DFT results

ωB97M-V/SMD//B3LYP-D4 with no outer waters gives the [Ge(H3SiO4)2(OH)3]⁻ anion in water (trigonal bipyramidal, singlet, ligand bound by 2 O, protonated at O ×6; ligand, in any protonation state: silicate) a lowest Wiberg bond order from Ge to the ligand's O of 0.55, a highest Wiberg bond order from Ge to the ligand's O of 0.63, a lowest Wiberg bond order from Ge to hydroxide of 0.57 and a highest Wiberg bond order from Ge to hydroxide of 0.72.